Computed values

We ran SevenNet-l3i5 (machine-learned potential) on SnHfPb2O6 in R3m, rhombohedral and found that its formation energy per atom is -1.98 eV/atom. We ran SevenNet-l3i5+D3(BJ) (machine-learned potential) on Sn8CaBa7O24 in Pm-3m, cubic and found that its formation energy per atom is -2.30 eV/atom. We ran PET-OMAD-S (machine-learned potential) on Cd3ZnSn2SSe5 in P3m1, trigonal and found that its formation energy per atom is -0.43 eV/atom. When sulphotsumoite (Bi3Te2S) is calculated with PBE (remark: doubtful: it includes the strain energy of another functional's geometry), the formation energy per atom is -0.18 eV/atom. When NbSi3C2Ge2 in P3m1 is calculated with PET-OMAD-S (machine-learned potential) (remark: doubtful: it includes the strain energy of another functional's geometry), the formation energy per atom is 0.17 eV/atom. When TiMo2PtTe8 in Pmm2 is calculated with LDA (remark: doubtful: it includes the strain energy of another functional's geometry), the formation energy per atom is -0.34 eV/atom. When GeSi3C3Sn in Cm is calculated with PBEsol, the formation energy per atom is 0.26 eV/atom. When Zr3Si5C8 in P-4 is calculated with PET-OMAD-S (machine-learned potential), the formation energy per atom is -0.02 eV/atom. We ran PBE on VNiBa2O6 in P4/mmm, tetragonal and found that its formation energy per atom is -2.12 eV/atom. We ran AM05 on Hg2Be2S3Se in P3m1 and found that its formation energy per atom is -0.39 eV/atom. When Zn4SSe3 in Cm is calculated with PET-MAD-S 1.6 (machine-learned potential), the formation energy per atom is -0.90 eV/atom. We ran r2SCAN on YScAlN3 in P3m1 and found that its formation energy per atom is -1.69 eV/atom. We ran PBE on CoPdSi2 in P4mm, tetragonal and found that its formation energy per atom is -0.43 eV/atom. When NbTaVC3 in I4mm, tetragonal is calculated with PBE (remark: doubtful: it includes the strain energy of another functional's geometry), the formation energy per atom is -0.53 eV/atom. When Bi3ScO6 in P-3m1, trigonal is calculated with MACE-MPA-0 (machine-learned potential), the formation energy per atom is -1.76 eV/atom. When WPb2 in P6222 is calculated with PBE, the formation energy per atom is 1.09 eV/atom.